First-principles data

| Formula | Symmetry | Case | Method | Remark | Result |
|---|---|---|---|---|---|
| Ga3NiSr | I4mm | neutral interstitial boron atom, 25-atom cell | r2SCAN | - | largest shift of a host atom 0.467 Å |
| CuNa2As | Cmcm | - | PET-MAD-S 1.6 (machine-learned potential) | - | volume 20.6 Å³/atom |
| CoCuIn3 | P3m1 | (11-20) surface, 6.6 Å film | PBEsol | doubtful | density of states within about 0.2 eV of the Fermi level 0.629 states/eV per atom |
| Mg4Sr | I4/m | (110) surface, 5.1 Å film | PBEsol | - | work function 3.66 eV |
| Zr5N2 | P-1 | hafnium substituting for zirconium (site 2 of 3), 1 in 20 | PBEsol | - | substitution energy 0.01 eV |
| ditellurium bromide (Te2Br) | Pnma | chlorine substituting for bromine (site 2 of 2), 1 in 16 | LDA | - | substitution energy -0.02 eV |
| LuSF | R-3m | (11-20) surface, 7.8 Å film | PBEsol | - | ionization potential 5.51 eV |
| AgSbGa2S5 | P3m1 | - | rev-vdW-DF2 | - | formation energy -0.47 eV/atom |
| Al3Cu2Sc | P6/mmm | neutral scandium-on-copper antisite defect, 36-atom cell, from the pure elements | AM05 | doubtful: it includes the strain energy of another functional's geometry | formation energy 1.81 eV |
| Tl2CuAsO4 | P21 | P substituting for As, 1 in 4 | HSE06 | - | substitution energy -3.91 eV |
| PdPt3Ca2Si4 | C222 | neutral palladium-on-platinum antisite defect (4-fold site), 30-atom cell, from the pure elements | PBEsol | - | formation energy 0.38 eV |
| NbCu4 | I4/m | - | HSE06 | - | calculated band gap 0.00 eV |
| SnIn6Ag12 | R-3 | neutral indium-on-silver antisite defect (10-fold site), 38-atom cell, from the pure elements | SOGGA | doubtful: it includes the strain energy of another functional's geometry | formation energy -0.26 eV |
| molybdenum dichloride dioxide (MoO2Cl2) | Cc | - | LDA | - | calculated smallest direct gap 2.003 eV |
| Nb3Te4 | P63/m | bromine substituting for tellurium (6-fold site), 1 in 16 | r2SCAN | - | substitution energy -0.03 eV |
| MgAgSn | F-43m | (110) surface, 18.2 Å film | PET-MAD-S 1.6 (machine-learned potential) | - | surface energy 0.89 J/m2 |
| PdPtHfMg | F-43m | (110) surface, 4.6 Å film | HSE06 | - | work function 3.88 eV |
| In3AsSb2 | C2/m | - | SG4 | - | density of states within about 0.4 eV of the Fermi level 0.396 states/eV per atom |
| Al2Ni3Pt4 | C2/m | palladium substituting for platinum (next to 4 Al, 4 Ni and 4 Pt), 1 in 16 | PBEsol | - | density of states within about 0.4 eV of the Fermi level 1.007 states/eV per atom |
| Cs3IrF6 | C2/m | (010) surface, 12.8 Å film | r²SCAN+rVV10+SOC | doubtful: it includes the strain energy of another functional's geometry | surface energy 0.35 J/m2 |
| IrTaTi2 | P4/mmm | (110) surface, 8.7 Å film | r2SCAN | - | work function 4.29 eV |
| Cd2Zn6SeS5Te2 | Cm | - | r2SCAN | - | electron effective mass 0.16 m_e |
| Ni7Pd3 | C2/m | - | PBEsol | - | volume 11.8 Å³/atom |
| BaAlGeF | P4/nmm | (101) surface, 11.6 Å film | r2SCAN | - | electron affinity 2.09 eV |